Simulation summary

optB88-vdW run on rhombohedral Al₃NiTa₂ (R3̄m), point defect Si_Al, 1 in 12 (remark: doubtful: it includes the strain energy of another functional's geometry) finished: energy of substitution = -0.18 eV
HSE06 run on CaY8 (I4/mmm), (110) surface, 7.5 Å film finished: computed E_gap = 0.00 eV
rVV10 run on Hf4PtS10 (C2/m), sheet, 1 layer finished: cleaving energy = 0.37 J/m²
PBEsol run on ringwoodite (dimagnesium silicate), point defect Sc_Mg, 1 in 8 finished: energy of substitution = 0.56 eV
r2SCAN run on trigonal N₄Nb₂TaV (P3m1) finished: mean atomic volume = 10.3 Å³ per atom
PBEsol run on (1 0 0) orthorhombic BeHgS₂ surface (Pna2₁), 16.0 Å film finished: IP = 6.04 eV
r2SCAN+rVV10 run on TaCrN (P31m), (10-10) surface, 17.5 Å film (remark: doubtful: a missing or small moment may come from starting with too little spin, or none) finished: DOS near E_F (about ±0.2 eV) = 0.692 states/eV per atom
r2SCAN run on (1 1 0) tetragonal Ni₃TiZn₂ surface (P4/mmm), 7.7 Å film finished: electron work function = 4.36 eV
PBEsol run on Co2Cu5 (Immm), (100) surface, 3.7 Å film finished: electron work function = 4.58 eV
PBEsol run on orthorhombic BaIr₂O₈Sr₃ (Amm2) finished: DOS near E_F (about ±0.4 eV) = 0.446 states/eV per atom
r2SCAN run on FeIr2Pd (R3m) finished: magnetic moment = 0.70 μB per atom
r2SCAN+SOC run on tetragonal AgHf₂Pd₃ (P4mm) finished: computed E_gap = 0.00 eV
HSE06 run on cubic Ag₁₆Ca₆N (Im3̄m), point defect Hf_Ca, 1 in 12 finished: energy of substitution = 0.96 eV
optB88-vdW run on Hf2ZrSnSe8 (P2/m), neutral Li interstitial, 24-atom cell, from the pure elements (remark: doubtful: it includes the strain energy of another functional's geometry) finished: E_form = -2.12 eV
HSE06 run on MgZn2SSe2 (I-4m2) finished: computed E_gap = 2.96 eV
SG4 run on orthorhombic CdHgP₄SiSn (Ama2) finished: mean atomic volume = 22.9 Å³ per atom